First-principles data

[HSE06] Si-I, (V_{Si} + Sn_{Si}) complex, charge +1, spin 1/2, about C2h symmetry, nucleus: Si with 3 Si at 2.35 to 2.39 Å and 1 Sn at 2.87 Å, with the most spin, mean of 2 alike (remark: sensitive to the k-mesh): integrated spin magnetization in the atom's Voronoi volume = 0.199 electrons, PAW-sphere s spin population of the atom = 0.018 electrons, PAW-sphere p spin population of the atom = 0.073 electrons